With LDA, we obtain for Li3AlCl6 in R3 an attenuation length at a wavelength of 30.4 nm from time-dependent DFT of 328.0 nm, an attenuation length at a wavelength of 58.4 nm from time-dependent DFT of 11.8 nm, a 30.4 nm reflectivity calculated with time-dependent DFT of 0.32 %, a 58.4 nm reflectivity calculated with time-dependent DFT of 9.5 % and an attenuation length at λ = 30.4 nm normalized to its value at λ = 58.4 nm of 27.8.

With HSE06, we obtain for Zn3BeS4 in Pmm2 a calculated band gap E_g of 3.88 eV.

Calculations on TiPd5 in Cmmm with r²SCAN yield a ρ of 10.81 g/cm^3, an energy above the lowest-energy combination of other phases of -14 meV per atom, an energy of cohesion of 4.69 eV atom⁻¹ and an electronic density of states at the Fermi level N(E_F) of 0.47 per eV per atom.

With r2SCAN+rVV10 with independent particles and r2SCAN+rVV10's gap, we obtain for HfGeTe4 in Pmn2_1 an IPA optical dielectric constant of 13.11 and a spread in the absorption edge across light polarizations of 0.28 eV.

With r2SCAN+rVV10, we obtain for Sr4H4I3Br in Pmm2 a ρ of 4.59 g/cm^3 and an energy of cohesion of 3.36 eV atom⁻¹.

With HSE06, we obtain for Ba2LuSbO6 in Fm-3m a calculated min. direct gap of 5.41 eV.

Calculations on Ba2Cd2As3 in C2/m with r2SCAN+rVV10 yield a conduction-band density of states effective mass of 0.41 m_e, a lightest principal electron mass of 0.21 m_e, a maximum directional electron effective mass of 1.97 m_e, a splitting between the lowest and next conduction bands at the conduction band minimum of 0.50 eV, a m*_DOS,h of 1.10 m_e and a minimum eigenvalue of the hole effective-mass tensor of 0.19 m_e.

With r2SCAN+rVV10, we obtain for KNaTiO3 in C2/c a static ε_r of 10.1.

Calculations on InTeCl (indium telluride chloride) in Pnma with HSE06+D3 yield a volume of 31.5 Å^3/atom.

Calculations on BaTe3 in Cmcm with r2SCAN+rVV10 yield a total magnetic moment per atom of 0.00 μB/atom.

Calculations on Fe6GaAs in P-6m2 with r²SCAN yield a volume of 12.4 Å^3/atom.

Calculations on PbInCl3 in R3c with r²SCAN yield a ρ of 4.49 g/cm^3, an energy above the lowest-energy combination of other phases of 37 meV per atom and an energy of cohesion of 3.02 eV atom⁻¹.

With r2SCAN+rVV10, we obtain for CaAuAs in F-43m a formation energy of -0.80 eV atom⁻¹.

With PBE, we obtain for ScTiIr in Pnma a total magnetic moment per atom of 0.00 μB/atom.

Calculations on Na2HgSn in P6_3/mmc with r²SCAN yield a ρ of 5.58 g/cm^3, an energy above the lowest-energy combination of other phases of -27 meV per atom, an energy of cohesion of 1.76 eV atom⁻¹ and an electronic density of states at the Fermi level N(E_F) of 0.08 per eV per atom.

Calculations on Ra2IF3 in P-3m1 with HSE06 yield a calculated min. direct gap of 5.55 eV.